First-principles data

1. α-quartz SiO$_{2}$(0001) with a silanol number of 9.7 OH/nm² (all geminal), etch step (*O)2SiCl2 + HF(g) → (*O)SiCl2F + *OH (HF breaking the Si-O back bond), 1.44 nm² cell: HSE06-D3(BJ)//r2SCAN+rVV10 theoretical E$_{gap}$ (thin slab, incl. surface states, before reaction) 7.43 eV, pre-reaction highest occupied energy level of the slab with respect to vacuum -9.07 eV, slab conduction band minimum (CBM) including surface states, relative to vacuum, before reaction -1.65 eV, theoretical HOMO–LUMO gap of the thin slab at the transition state, including surface states 7.16 eV, theoretical thin-slab band gap including surface states with the products adsorbed 7.24 eV
2. β-Si$_{3}$N$_{4}$(0001) with 6.0 × 10¹⁴ NH$_{2}$/cm² and 6.0 × 10¹⁴ NH/cm², etch step (*N)2(*NH)Zr(NH2) + HF(g) → (*N)2(*NH)ZrF + NH3(g) (HF replacing NH2; Zr in place of the reacting Si atom; the site also has a dative bond to *NH), 1.50 nm² cell: r2SCAN+rVV10 theoretical E$_{gap}$ (thin slab, incl. surface states, before reaction) 3.66 eV, theoretical thin-slab band gap including surface states after the reaction step and removal of any gaseous product 3.83 eV